compound, space group, system, method, result, experiment
CeTeO5, C2/c, -, DFT-r2SCAN, volumetric mass density 5.82 g/cm^3; ΔE vs. competing phases -23 meV per atom; cohesion energy 5.07 eV/atom, -
Ti4BN2, Cmcm, -, DFT-PBEsol, volumetric mass density 5.08 g/cm^3; ΔE vs. competing phases 44 meV per atom; total DOS at the Fermi energy 0.42 per eV per atom, -
tetragonal strontium nickel tungstate, -, -, r²SCAN+U, volumetric mass density 6.94 g/cm^3; ΔE vs. competing phases -33 meV per atom, "Sr2NiWO6 (tetragonal double perovskite, I4/m): density 6.97 g/cm³ (powder, nanostructure, 292 K, X-ray density, nanocrystalline, 49 nm crystallites, XRD Rietveld refinement)"
Cd2GeSe4, I-4, -, r²SCAN+rVV10, volumetric mass density 5.51 g/cm^3; ΔE vs. competing phases -4 meV per atom; cohesion energy 3.06 eV/atom, -
Ir2FeTh, P4/mmm, -, DFT-r2SCAN, volumetric mass density 15.75 g/cm^3; ΔE vs. competing phases 273 meV per atom; cohesion energy 6.61 eV/atom; total DOS at the Fermi energy 0.50 per eV per atom, -
AlPd2Sr, Pmmn, -, DFT-r2SCAN, volumetric mass density 6.16 g/cm^3; ΔE vs. competing phases 9 meV per atom; cohesion energy 4.18 eV/atom; total DOS at the Fermi energy 0.32 per eV per atom, -
NiTeO4, P2_1/c, -, r²SCAN+U, volumetric mass density 6.29 g/cm^3; ΔE vs. competing phases -55 meV per atom, -
ThCr2Si2-type Co2NpSi2, -, -, DFT-r2SCAN, volumetric mass density 9.27 g/cm^3; ΔE vs. competing phases -64 meV per atom; cohesion energy 5.23 eV/atom; total DOS at the Fermi energy 0.51 per eV per atom, -
Ca8Pt6Al(PF6)F42, R-3, no spin, r²SCAN0, volumetric mass density 4.42 g/cm^3, -
MoSn3Cu8S12, P1, -, B3LYP, volumetric mass density 4.40 g/cm^3; ΔE vs. competing phases 40 meV per atom, -
Y8CN3, R-3m, -, DFT-r2SCAN, volumetric mass density 4.89 g/cm^3; ΔE vs. competing phases 51 meV per atom; cohesion energy 5.61 eV/atom; total DOS at the Fermi energy 0.47 per eV per atom, -
TiCu3Se4, P-43m, -, DFT-r2SCAN, volumetric mass density 5.16 g/cm^3; ΔE vs. competing phases -18 meV per atom; cohesion energy 3.95 eV/atom; total DOS at the Fermi energy 1.10 per eV per atom, -